RPBE//r2SCAN+rVV10 run on initially bare m-HfO2(-111) after adsorption of 1.5 HBr/nm², cell area 1.31 nm² finished: ΔE_vac vs. the unmodified surface (referenced to the potential deep in the slab) = 0.28 eV
LAK on r2SCAN geometries run on amorphous In-Ga-Zn-O (In:Ga:Zn = 3:1:1), Ga atom (bonded to 5 O; 3.46 Å from the defect) at interstitial H (charge -1; as H on metal; nearest metals Zn at 1.6 Å, In at 2.0 Å, In at 2.7 Å, Ga at 3.1 Å and In at 3.4 Å) (remark: such values missed their lab check; a learned potential made the glass; usually not the lowest form at this charge) finished: C_Q (e²qQ/h) of ⁷¹Ga = -10.7 MHz
r2SCAN+rVV10 run on OH/H-terminated AlN(10-10) (one OH on each surface Al, one H on each surface N), band of the O-H stretch of weakly hydrogen-bonded OH bonded to Al (4 modes per cell) at the reacting site before the step O-H* + HfCl4 → O-HfCl3* + HCl, simulation cell of 0.9 nm² finished: ω_harm (intensity-weighted mean) = 3751 cm-1, harmonic frequency of the deuterated isotopologue (D replacing H) = 2731 cm-1
DFT (PBEsol) run on β-Si3N4(0001) with 6.0 NH2/nm² and 6.0 NH/nm², band of the rock of NH2 bonded to Si (one mode per cell) at the reacting site after the step N-H* + SiMe3Cl → N-SiMe2Cl* + CH4, simulation cell of 1.5 nm² (remark: not checked against measurements; the product may have lower forms) finished: IIR per cell (E ⊥ surface) = 8.2 km/mol
r2SCAN+rVV10 run on perovskite-phase CaTiO3 with 1 scandium substituted for titanium and 1 hydrogen interstitial for every 8 formula units, stress-free P1 structure, lowest-energy arrangement identified (remark: not checked against measurements) finished: max. O displacement from ideal site = 0.70 Å, average H bond length = 0.990 Å, shortest bond distance involving hydrogen = 0.990 Å, H-site ECoN = 1
r2SCAN meta-GGA run on wurtzite-type AlN with magnesium substituted on 37.5% and molybdenum on 12.5% of the cation sites, zero stress, one Al24Mg18Mo6N48 SQS supercell, best unconstrained minimum-energy path found for switching 48 f.u. (remark: not checked against measurements; an electronic state is unsure; a structure has almost no gap, so the k-mesh may be too coarse; the saddle is unconfirmed; a structure wasn't relaxed in its final electronic state; sensitive to the k-mesh or electronic state) finished: activation barrier for ferroelectric switching = 34.3 meV per formula unit
r2SCAN with a full core hole run on amorphous Ga2O3, O atom (neighbours Ga at 1.87 Å (which has 4 O), Ga at 1.91 Å (3 O), Ga at 1.95 Å (5 O); 3.55 Å from the defect) at an O vacancy (charge 0; the missing O was bonded to 4 Ga; nearest metals Ga at 2.0 Å, Ga at 2.1 Å, Ga at 2.3 Å, Ga at 2.3 Å and Ga at 3.1 Å) (remark: such values missed their lab check; a learned potential made the glass) finished: ΔE_onset (O K-edge XAS, relative to the same atom without the defect) = -1.14 eV, O K-edge absorption centroid shift relative to the same atom without the defect = -0.07 eV
rev-vdW-DF2//r2SCAN+rVV10 run on (101) α-cristobalite SiO2 bearing 4.9 NH2 groups per nm², etch step (*O)3Si(NH2) + HF(g) + H2O(g) → (*O)2SiF(NH2) + *OH + H2O(g) (HF breaking the Si-O back bond, with H2O as the proton's relay), in-plane cell area of 1.63 nm² (remark: r2SCAN+rVV10 missed its lab check on barriers; a better way to the gas may need less; a lower path may exist; the surface is metastable, as it has a lower form) finished: overall Ea (max. rise from any state to a later one, incl. desorption) = 1.86 eV
LC-ωPBE-D3(BJ)/SMD//B3LYP-D4 run on HF-mediated Si–O bond scission in aqueous SiF3-OGa(OH)2(H2O) (a molecular model of gallium silicate), with 3 extra explicit water molecules and 1 M etchant, via an associative route (remark: this method missed its lab check; the metal has fewer neighbors than in many solids, so may react far more easily than its film; the metal may hold too few waters; forms with a further bridge, which can be much lower, were left out) finished: Gibbs free energy barrier at 25 °C (largest rise from the reactants or any preceding minimum) = 38.0 kJ/mol, decadic logarithm of the Eyring–Polanyi rate per bond in s⁻¹ at 25 °C with etchant at 1 mol dm⁻³ = 6.1
r2SCAN ΔSCF on r2SCAN+rVV10 geometries run on bare GaN(10-10), surface Ga atom (bonded to 3 N, and to N of the adsorbate; level with the adsorbate-free surface's top heavy atom) beside intact adsorbed NH3, coverage 1.01 per nm² (remark: its lab check passed, but had no case like this) finished: gallium 2p3/2 core-electron binding energy shift (ΔCEBE) from the same level in the substrate = 0.36 eV, Ga 2p3/2 BE shift from the substrate line (initial-state part only) = 0.14 eV, screening component of the substrate-referenced gallium 2p3/2 binding-energy shift = 0.22 eV
HSE06 on r2SCAN geometries run on an extra Ir atom in amorphous SiOₓ with x = 1.5, Fermi level at mid-gap (remark: not checked against measurements; the glass is a bond-switching model; no lower charge was tried) finished: equilibrium charge state = 0.00 e
harmonic transition-state theory on rev-vdW-DF2 run on H-transfer step AlH3(N(CH3)3)* → AlH2(N(CH3)3)* + H* on Ru(0001) carrying 9.8 preadsorbed O per nm², A = 1.02 nm² (remark: this method missed its lab check on clean surfaces' barriers; it may split as it lands; the layer rearranges into a higher form than its reference, and a lower one may exist; may be too fast, as any rise to the separated fragments isn't counted) finished: lg(k_fwd/s⁻¹) at 200 °C = 6.7, lg(k_fwd/s⁻¹) at 300 °C = 7.7, lg(k_fwd/s⁻¹) at 400 °C = 8.5
ωB97M-V//ωB97X-D3(BJ) run on the gas-phase protolysis W((CH3)3CN)2(N(CH3)2)2 + CH3OH → W((CH3)3CN)2(N(CH3)2)(CH3O) + HN(CH3)2 (remark: this method missed its lab check on activation energies) finished: enthalpy of activation at 298 K (singlet pathway, from separated reactants) = 1.8 kJ/mol
HSE06 hybrid DFT run on Al8SbAs7 (F-43m), vanadium-on-Al substitution, ordered-alloy host, Wyckoff position 16e, coordinated by 3 As and 1 Sb (mean bond length 2.49 Å) (remark: less sure for a partly filled d or f shell; this method missed its lab check) finished: (0/-) level relative to the valence band maximum = 1.48 eV, (0/-) level's depth below the conduction band minimum = 0.18 eV
RPBE run on Ti at the coincidence interface of Cu(111) with Ta-terminated rock-salt TaN(111), one solute atom per 0.72 nm², matched at 13:9 surface cells, rotated by 13.9°, TaN strained by -2.3% and -2.3% (remark: the same calculation in r2SCAN missed its lab check; an idealized interface, with no sites tried inside the TaN; the partner has distorted; the conductor would break within itself first) finished: Δ(2γ_int) per solute atom in the Rice-Wang model, solute on the Cu fracture surface (negative = embrittling) = 0.25 eV
r2SCAN on HSE06 geometries run on rutile SnO2, Os-on-Sn substitution, charge +1, spin 3/2, about D2h symmetry, nucleus: Sn with 6 O at 2.05 to 2.12 Å, 3.72 Å from the atom with the most spin, mean of 4 alike finished: Voronoi atomic spin population ρ = 0.003 electrons